Formula & Symmetry & Case & Method & Remark & Highest phonon energy [meV] \\
\hline
lead sulfide (PbS) & #62 & positive charge carriers (holes) & PBEsol on HSE06 bands + SOC & - & 31 \\
zirconium copper silicide (Zr$_3$Cu$_4$Si$_2$) & #189 & - & r2SCAN meta-GGA & - & 48 \\
YNi2P2 & I4/mmm & - & r2SCAN meta-GGA & - & 48 \\
Ir$_2$ZrIn intermetallic & #139 & - & PBEsol + SOC & - & 31 \\
NdPtAl intermetallic & #62 & - & r2SCAN meta-GGA & - & 34 \\
PdAg$_2$ intermetallic & #12 & - & r2SCAN meta-GGA & - & 23 \\
TaW$_3$ intermetallic & #71 & - & r2SCAN meta-GGA & - & 27 \\
Hf6NiSb2 & P-62m & - & PBEsol + SOC & - & 30 \\
Ru3PrB2 & #191 & - & r2SCAN meta-GGA & - & 83 \\
scandium bismuth telluride (Sc$_4$Bi$_3$Te) & #65 & - & PBEsol + SOC & - & 27 \\
lanthanum magnesium palladium phosphide (LaMgPd$_2$P$_2$) & #164 & - & r2SCAN meta-GGA & - & 41 \\
chalcopyrite ZnSiAs$_2$ & - & CB electrons & PBEsol on HSE06 bands + SOC & The power factor isn't converged with the carriers' mesh of wavevectors & 51 \\